DFT results

monoclinic MgGeO3 (space group C2/m, no. 12)
functional: G0W0+BSE
589 nm refractive index with excitonic contributions included: 1.773
expt.: MgGeO3 (phase not stated): refractive index 1.741 (at 589 nm, least principal value)

orthorhombic SrCaSn2O6 (space group Imm2, no. 44), fixed SrPbSn2O6 cell
functional: HSE06+BSE
589 nm refractive index with excitonic contributions included: 2.099

Al6N5P (space group P31m), +1.2% biaxial strain in the (0001) plane
functional: HSE06+BSE
589 nm refractive index with excitonic contributions included: 2.442

hexagonal BaF2 (space group P63/mmc, no. 194)
functional: HSE06+BSE
589 nm refractive index with excitonic contributions included: 1.717
expt.: BaF2 (Fm-3m): refractive index 1.5 (rounded value)

ZnAl2O4 spinel (space group Fd-3m), -2.25% uniaxial strain along [111]
functional: HSE06+BSE
589 nm refractive index with excitonic contributions included: 1.829
expt.: unstrained ZnAl2O4 (spinel, Fd-3m): refractive index 1.805 (at 589 nm)

tetragonal Li2CaOSe (space group P4/mmm, no. 123)
functional: HSE06+BSE
589 nm refractive index with excitonic contributions included: 2.374

tetragonal B4CO4 (space group I-4, no. 82), P = 2.5 GPa
functional: HSE06+BSE
589 nm refractive index with excitonic contributions included: 1.953

trigonal Ca3Zn5O8 (space group P3m1, no. 156)
functional: G0W0+BSE
589 nm refractive index with excitonic contributions included: 2.025

Sr2CdO3 (space group I4/mmm), at 4 GPa
functional: HSE06+BSE
589 nm refractive index with excitonic contributions included: 2.224

orthorhombic YAlO3, (001) biaxial strain, ε∥ = -2.4%, ε⊥ = 0
functional: HSE06+BSE
589 nm refractive index with excitonic contributions included: 2.035
expt.: unstrained YAlO3 (Pnma): refractive index 1.938 (at 589 nm)

monoclinic Na2SiGeH6 (space group Pm, no. 6)
functional: HSE06+BSE
589 nm refractive index with excitonic contributions included: 2.438

wurtzite-derived ZnSiN2, +0.5% biaxial strain parallel to (001)
functional: HSE06+BSE
589 nm refractive index with excitonic contributions included: 2.299
expt.: ZnSiN2 (Pna21): refractive index 2.18 (film, at 676.4 nm, in the basal plane, TM guided mode, assumed to be n_y)

rock-salt AlN, (110) biaxial strain, ε∥ = -3%, ε⊥ = 0
functional: G0W0+BSE
589 nm refractive index with excitonic contributions included: 2.305
expt.: unstrained AlN (P63mc): refractive index 2.15 (at 413.3 nm)

InGaAl2O6 (space group R-3), -0.5% uniaxial strain along [0001]
functional: HSE06+BSE
589 nm refractive index with excitonic contributions included: 1.950

orthorhombic BeSiN2
functional: HSE06+BSE
589 nm refractive index with excitonic contributions included: 2.157

BN (space group F-43m), +3.6% uniaxial strain along [111]
functional: HSE06+BSE
589 nm refractive index with excitonic contributions included: 2.253
expt.: unstrained BN (cubic (zincblende), F-43m): refractive index 2.117 (at 589 nm, 300 K)

rhombohedral ScZn2SbO6 (space group R3, no. 146), +3.6% uniaxial deformation along [0001], cell otherwise fixed
functional: HSE06+BSE
589 nm refractive index with excitonic contributions included: 2.079

orthorhombic Mg3ZnO4 (space group Cmmm, no. 65)
functional: G0W0+BSE
589 nm refractive index with excitonic contributions included: 1.843

AlB3N4 (space group P-4m2), +3% uniaxial strain along [110]
functional: G0W0+BSE
589 nm refractive index with excitonic contributions included: 2.157

orthorhombic Zn2ZrO4 (space group Pbam, no. 55)
functional: HSE06+BSE
589 nm refractive index with excitonic contributions included: 2.111

hexagonal Al2O3 (space group P63/mmc, no. 194), P = 12 GPa
functional: HSE06+BSE
589 nm refractive index with excitonic contributions included: 1.766
expt.: Al2O3 (ruby, R-3c) at ambient pressure: refractive index 1.77 (ruby)

monoclinic CdPSeS2 (space group C2/m, no. 12)
functional: HSE06+BSE
589 nm refractive index with excitonic contributions included: 2.719

monoclinic SnPbHgO2Cl2 (space group Cm, no. 8)
functional: HSE06+BSE
589 nm refractive index with excitonic contributions included: 2.499

trigonal K3ClBr2 (space group P-3m1, no. 164)
functional: HSE06+BSE
589 nm refractive index with excitonic contributions included: 1.773